{"formula": "Ga3Al5P8", "sg": "Amm2", "case": "Zn substituting for Ga (site 2 of 2), 1 in 6", "xc": "PBEsol", "computed widest gap near the Fermi level [eV]": 1.303, "computed gap between filled and empty levels [eV]": 0.000}
{"formula": "As4AuBa2Cu3", "sg": "C222, No. 21", "case": "phosphorus-for-arsenic substitution (site 1 of 3), 1 of 12 replaced", "xc": "r2SCAN", "density of states within about 0.4 eV of the Fermi level [states/eV per atom]": 0.362}
{"formula": "Ca6Sn2O", "sg": "P-3m1", "case": "(10-10) surface, 11.9 Å film", "xc": "r2SCAN", "electron affinity [eV]": 3.31}
{"formula": "N11OTa6Y3", "sg": "Cm, No. 8", "case": "mid pair", "xc": "r2SCAN+rVV10+SOC", "density of states within about 0.4 eV of the Fermi level [states/eV per atom]": 0.186}
{"formula": "ordered Al0.5Ga0.5In3N3As", "sg": "Cm, No. 8", "xc": "vdW-DF-cx", "density of states within about 0.4 eV of the Fermi level [states/eV per atom]": 0.089}
{"formula": "B2CoMo2(100) surface", "sg": "Immm, No. 71", "case": "film 6.3 angstroms in thickness", "xc": "r2SCAN+rVV10", "work function [eV]": 4.58}
{"formula": "BrCs2I3Pb(001) surface", "sg": "Immm, No. 71", "case": "film 9.5 angstroms in thickness", "xc": "MACE-MPA-0 (machine-learned potential)", "surface energy [J/m²]": 0.09}
{"formula": "Ba2AlSiP", "sg": "P21/m", "case": "(010) surface, 4.3 Å film", "xc": "PBEsol", "computed smallest direct gap [eV]": 0.584}
{"formula": "Sn8As6SeS", "sg": "Immm", "xc": "r2SCAN", "computed band gap [eV]": 0.00}
{"formula": "Sc2ZrAl6", "sg": "P6/mmm", "xc": "PET-MAD-S 1.6 (machine-learned potential)", "volume [Å³ per atom]": 18.0}
{"formula": "BiBrPo", "sg": "P3m1, No. 156", "case": "2D slab, 1-layer", "xc": "r2SCAN+D3(BJ)", "remark": "doubtful", "electron affinity [eV]": 3.77}
{"formula": "neodymium oxybromide", "sg": "P4/nmm, No. 129", "xc": "r2SCAN+D3(BJ)", "remark": "doubtful: the cells may be in different spin or electronic states, so their differences needn't come from the stated change", "largest spin moment on one atom [μB]": 2.727}
{"formula": "RhRuZr4(110) surface", "sg": "P4/mmm, No. 123", "case": "film 4.6 angstroms in thickness", "xc": "r2SCAN+rVV10", "work function [eV]": 3.90}
{"formula": "Pb4S3Se2Sn(100) surface", "sg": "Imm2, No. 44", "case": "film 8.4 angstroms in thickness", "xc": "HISS+SOC", "electron affinity [eV]": 3.78}
{"formula": "GeSbTe", "sg": "Pnna, No. 52", "xc": "HISS", "mean electron effective mass [electron masses]": 0.37}
{"formula": "BaPZn", "sg": "C2/m, No. 12", "xc": "PET-MAD-S 1.6 (machine-learned potential)", "lowest optical phonon at the zone centre (negative if imaginary) [cm⁻¹]": 65.61}